Computed values

HSE gives orthorhombic PbCdSiS4 (Fdd2) a theoretical bandgap energy of 3.39 eV. HSE predicts that orthorhombic LiGa6Si (Cmce) has a theoretical bandgap energy of 1.27 eV. HSE predicts that triclinic Ag2Mg5Cd3I18 (P1) has a theoretical bandgap energy of 3.22 eV. r²SCAN+rVV10 predicts that orthorhombic KAgS (Pnma) has a theoretical bandgap energy of 2.49 eV. HSE gives orthorhombic CaO2 (calcium peroxide) (Immm) a theoretical bandgap energy of 4.13 eV. HSE gives K3SbSe3 (P213) a theoretical bandgap energy of 3.10 eV. HSE gives rhombohedral SnSb2Te (R3m) a theoretical bandgap energy of 0.00 eV. r²SCAN+rVV10 gives tetragonal HgCdS2 (P-4m2) a theoretical bandgap energy of 0.60 eV. HSE predicts that orthorhombic TlYSiO4 (Pnma) has a theoretical bandgap energy of 3.97 eV. r²SCAN predicts that Cu2BeSiS4 (P-42m) has a theoretical bandgap energy of 1.38 eV. r²SCAN gives orthorhombic ZnTiN2 (zinc titanium nitride) (Pna21) a theoretical bandgap energy of 2.70 eV. r²SCAN+rVV10 predicts that monoclinic TeSe2 (C2/m) has a theoretical bandgap energy of 0.37 eV.